With r²SCAN, we obtain for an O atom (bonded to 2 In and 2 Zn; 3.40 Å from the defect) at interstitial H (charge +1; as a hydroxyl; nearest metals Zn at 2.4 Å, Ga at 2.5 Å, Ga at 2.5 Å, In at 2.6 Å and In at 3.0 Å) in low-density a-InGaZnO4 model with ρ = 5.53 g·cm⁻³ (remark: such values missed their lab check; a learned potential made the glass) a C_Q(¹⁷O) of -1.52 MHz and an EFG tensor asymmetry of 0.09.